LaAu3 (P6_3/mmc); DFT-r2SCAN; C33 158.1 GPa; C44 37.01 GPa; Poisson's ratio νH in the Hill approximation 0.365; longitudinal sound velocity vl (polycrystalline) 3.000 km/s; polycrystalline shear wave velocity 1.381 km/s; Debye temperature from elastic constants 163.6 K
NbSe (P-6m2); DFT-PBEsol; C33 321.4 GPa; C44 115.9 GPa; Poisson's ratio νH in the Hill approximation 0.278; longitudinal sound velocity vl (polycrystalline) 5.854 km/s; polycrystalline shear wave velocity 3.249 km/s; Debye temperature from elastic constants 416.8 K